formula, system, theory, remark, ⁶⁹Ga Fermi-contact hyperfine constant [MHz], ⁶⁹Ga principal hyperfine coupling (smallest in magnitude) [MHz], intermediate-magnitude principal value of the ⁶⁹Ga hyperfine tensor [MHz], ⁶⁹Ga hyperfine tensor eigenvalue of greatest magnitude [MHz]
amorphous gallium zinc oxide with an atomic Ga:Zn ratio of 1:1, "Ga atom (neighbours O at 1.82, 1.82, 1.86 and 1.91 Å; nearest metal Zn at 3.08 Å; 4.43 Å from the defect) at an O vacancy (charge +1; the missing O was bonded to 2 Ga and 1 Zn; nearest metals Ga at 1.6 Å, Ga at 2.0 Å, Zn at 2.4 Å, Zn at 3.1 Å and Zn at 3.2 Å)", LAK on r2SCAN geometries, not checked against measurements; a learned potential made the glass; the isotropic part lacks core polarization; this form is never the stable one in HSE06, 38.5, 35.7, 36.1, 43.5
amorphous gallium zinc oxide with an atomic Ga:Zn ratio of 1:5, "Ga atom (neighbours O at 1.88, 1.88 and 1.91 Å; H at 2.15 Å; nearest metal Zn at 2.86 Å; 1.57 Å from the defect) with the most spin in its sphere at an O vacancy holding one H (charge 0; as H on metal; the missing O was bonded to 1 Ga and 2 Zn; nearest metals Ga at 1.6 Å, Zn at 1.9 Å, Zn at 1.9 Å, Zn at 2.9 Å and Ga at 3.2 Å)", HSE06 on r2SCAN geometries, not checked against measurements; a learned potential made the glass; it may ionize in a larger cell; this method's Ga and In couplings were 30 to 70% too small in two measured radicals; the isotropic part lacks core polarization; this form is never the stable one in HSE06, 1834, 1781, 1784, 1937
"amorphous mixed oxide of indium, gallium and zinc in the atomic proportions 1:3:6", "Ga atom (neighbours O at 1.80, 1.82 and 1.84 Å; nearest metal Zn at 2.66 Å; 2.26 Å from the defect) at an O vacancy holding one H (charge 0; as H on metal; the missing O was bonded to 2 Ga and 1 Zn; nearest metals Ga at 1.7 Å, Zn at 2.0 Å, Ga at 2.3 Å, Zn at 3.2 Å and Ga at 3.3 Å)", LAK on r2SCAN geometries, not checked against measurements; a learned potential made the glass; the isotropic part lacks core polarization; this form is never the stable one in HSE06, 622, 560, 566, 740
amorphous InGaZnO4 of low density (4.75 g/cm³), "Ga atom (neighbours O at 1.85, 1.86, 1.86 and 1.86 Å; nearest metal In at 2.97 Å; 3.5 Å from the defect) at an O vacancy holding one H (charge 0; as H on metal; the missing O was bonded to 1 In, 1 Ga and 1 Zn; nearest metals In at 2.1 Å, Zn at 2.1 Å, Ga at 3.0 Å, Ga at 3.5 Å and Zn at 3.7 Å)", HSE06 on r2SCAN geometries, not checked against measurements; a learned potential made the glass; this method's Ga and In couplings were 30 to 70% too small in two measured radicals; the isotropic part lacks core polarization; this form is never the stable one in HSE06, 47.3, 46.3, 47.6, 48.1
amorphous indium gallium oxide with an atomic In:Ga ratio of 1:2, "Ga atom (neighbours O at 1.82, 1.84, 1.85 and 1.86 Å; nearest metal Ga at 2.97 Å; 6.5 Å from the defect) at an O vacancy holding one H (charge 0; as H on metal; the missing O was bonded to 2 In and 2 Ga; nearest metals Ga at 1.7 Å, Ga at 2.3 Å, In at 2.4 Å, In at 2.6 Å and Ga at 3.6 Å)", HSE06 on r2SCAN geometries, not checked against measurements; a learned potential made the glass; it may ionize in a larger cell; this method's Ga and In couplings were 30 to 70% too small in two measured radicals; the isotropic part lacks core polarization; this form is never the stable one in HSE06, 163, 158, 158, 173
"amorphous mixed oxide of indium, gallium and zinc in the atomic proportions 1:3:2", "Ga atom (neighbours O at 1.78, 1.82 and 1.83 Å; nearest metal Zn at 2.65 Å; 1.9 Å from the defect) at an O vacancy with one H 4.2 Å away (charge 0; as H on metal; the missing O was bonded to 2 In and 1 Ga; the metals nearest to the vacant site are Ga at 1.9 Å, Zn at 1.9 Å, Zn at 2.3 Å, In at 3.1 Å and Ga at 3.8 Å)", HSE06 on r2SCAN geometries, not checked against measurements; a learned potential made the glass; this method's Ga and In couplings were 30 to 70% too small in two measured radicals; the isotropic part lacks core polarization; this form is never the stable one in HSE06, 629, 585, 588, 713
amorphous Ga-Zn oxide (Ga:Zn = 2:1), "Ga atom (neighbours O at 1.83, 1.87 and 1.89 Å; nearest metal Zn at 2.75 Å; 1.82 Å from the defect) with the most spin in its sphere at an O vacancy (charge +1; the missing O was bonded to 2 Ga and 1 Zn; nearest metals Ga at 1.8 Å, Zn at 1.9 Å, Ga at 2.2 Å, Ga at 2.7 Å and Zn at 3.3 Å)", DFT (r2SCAN), not checked against measurements; a learned potential made the glass; this method's Ga and In couplings were 30 to 70% too small in two measured radicals; the isotropic part lacks core polarization; this form is never the stable one in HSE06, 2192, 2114, 2118, 2344
amorphous gallium zinc oxide with an atomic Ga:Zn ratio of 5:1, "Ga atom (neighbours O at 1.84, 1.84 and 1.86 Å; nearest metal Ga at 2.70 Å; 1.93 Å from the defect) with the most spin in its sphere at an O vacancy holding one H (charge 0; as H on metal; the missing O was bonded to 3 Ga and 1 Zn; nearest metals Ga at 1.6 Å, Ga at 1.9 Å, Ga at 2.0 Å, Zn at 2.6 Å and Ga at 3.5 Å)", LAK on r2SCAN geometries, not checked against measurements; a learned potential made the glass; the isotropic part lacks core polarization; this form is never the stable one in HSE06, 2125, 2042, 2046, 2287
amorphous In-Ga-Zn oxide (In:Ga:Zn = 1:2:1), "Ga atom (neighbours O at 1.80, 1.83 and 1.85 Å; H at 1.65 Å; nearest metal Ga at 2.84 Å; 1.65 Å from the defect) at an O vacancy holding one H (charge 0; as H on metal; the missing O was bonded to 2 Ga and 1 Zn; nearest metals Zn at 1.7 Å, Ga at 1.9 Å, Ga at 1.9 Å, Ga at 3.1 Å and Zn at 3.3 Å)", DFT (r2SCAN), not checked against measurements; a learned potential made the glass; it may ionize in a larger cell; this method's Ga and In couplings were 30 to 70% too small in two measured radicals; the isotropic part lacks core polarization; this form is never the stable one in HSE06, 458, 432, 433, 509
"amorphous mixed oxide of indium, gallium and zinc in the atomic proportions 1:4:1", "Ga atom (neighbours O at 1.83, 1.85, 1.89 and 1.94 Å; nearest metal Ga at 3.13 Å; 4.45 Å from the defect) at an O vacancy (charge +1; the missing O was bonded to 2 Ga and 1 Zn; nearest metals Ga at 1.7 Å, Ga at 2.5 Å, Zn at 2.6 Å, Ga at 2.9 Å and Ga at 3.5 Å)", HSE06 on r2SCAN geometries, not checked against measurements; a learned potential made the glass; it may ionize in a larger cell; this method's Ga and In couplings were 30 to 70% too small in two measured radicals; the isotropic part lacks core polarization; this form is never the stable one in HSE06, 160, 156, 157, 168